InGaZnO4 (amorphous, quench rate = 270 K/ps), H atom (of a hydroxyl; nearest O at 0.975 and 2.21 Å; its O has Zn at 2.08 Å (which has 5 O), Zn at 2.11 Å (4 O), In at 2.19 Å (5 O)) at interstitial H (charge +1; as a hydroxyl; nearest metals Zn at 2.5 Å, Zn at 2.5 Å, In at 2.7 Å, Ga at 3.0 Å and Ga at 3.0 Å) by HSE06 on r2SCAN geometries (remark: such values missed their lab check, which had only other elements; a learned potential made the glass) → ²H NMR quadrupolar coupling parameter C_Q 0.271 MHz, asymmetry parameter of the nuclear quadrupole interaction 0.04